Calculated properties

* CF$_4$ on the (0001) surface of ruthenium: detailed balance with unit sticking on rev-vdW-DF2 (remark: this method missed its lab check on binding energies) log10 of the desorption rate constant in s⁻¹ (200 °C) 13.5, log10 of the desorption rate constant in s⁻¹ (300 °C) 13.6, log10 of the desorption rate constant in s⁻¹ (400 °C) 13.6
* CH$_3$CCH on the (111) surface of molybdenum: detailed balance with unit sticking on r²SCAN+rVV10//rev-vdW-DF2 (remark: the same calculation in rev-vdW-DF2 missed its lab check on binding energies) log10 of the desorption rate constant in s⁻¹ (200 °C) -19.7, log10 of the desorption rate constant in s⁻¹ (300 °C) -13.2, log10 of the desorption rate constant in s⁻¹ (400 °C) -8.6
* Zn adatom on Cu(111): detailed balance with unit sticking on r²SCAN+rVV10//rev-vdW-DF2 (remark: the same calculation in rev-vdW-DF2 missed its lab check on binding energies) log10 of the desorption rate constant in s⁻¹ (200 °C) -2.2, log10 of the desorption rate constant in s⁻¹ (300 °C) 0.6, log10 of the desorption rate constant in s⁻¹ (400 °C) 2.5
* CH$_3$Cl on the silicon-terminated (021) surface of C49-phase TiSi$_2$ (lattice parameters a < c < b): detailed balance with unit sticking on r²SCAN+rVV10//rev-vdW-DF2 (remark: the same calculation in rev-vdW-DF2 missed its lab check on binding energies) log10 of the desorption rate constant in s⁻¹ (200 °C) 11.7, log10 of the desorption rate constant in s⁻¹ (300 °C) 12.0, log10 of the desorption rate constant in s⁻¹ (400 °C) 12.2
* adsorbed MoOCl$_2$ on Si-terminated tetragonal MoSi$_2$(112): detailed balance with unit sticking on rev-vdW-DF2 (remark: this method missed its lab check on binding energies; some starts fell apart, so it may be short-lived) log10 of the desorption rate constant in s⁻¹ (200 °C) -23.7, log10 of the desorption rate constant in s⁻¹ (300 °C) -16.3, log10 of the desorption rate constant in s⁻¹ (400 °C) -11.1
* Ir(acac)(CO)2 adsorbed on Al/Ir-terminated IrAl(110), acac: acetylacetonate: detailed balance with unit sticking on r²SCAN+rVV10//rev-vdW-DF2 (remark: the same calculation in rev-vdW-DF2 missed its lab check on binding energies) log10 of the desorption rate constant in s⁻¹ (200 °C) -14.1, log10 of the desorption rate constant in s⁻¹ (300 °C) -8.4, log10 of the desorption rate constant in s⁻¹ (400 °C) -4.4
* NiCp(NO) adsorbed on Ni/Si-terminated NiSi(010) (axes b < a < c): detailed balance with unit sticking on optB88-vdW//rev-vdW-DF2 (remark: the same calculation in rev-vdW-DF2 missed its lab check on binding energies) log10 of the desorption rate constant in s⁻¹ (200 °C) -13.3, log10 of the desorption rate constant in s⁻¹ (300 °C) -8.0, log10 of the desorption rate constant in s⁻¹ (400 °C) -4.3
* CH$_3$CHCCCH$_2$ adsorbed at the Ru/Si-terminated (110) face of CsCl-type RuSi: detailed balance with unit sticking on optB88-vdW//rev-vdW-DF2 (remark: the same calculation in rev-vdW-DF2 missed its lab check on binding energies) log10 of the desorption rate constant in s⁻¹ (200 °C) -4.5, log10 of the desorption rate constant in s⁻¹ (300 °C) -0.3, log10 of the desorption rate constant in s⁻¹ (400 °C) 2.6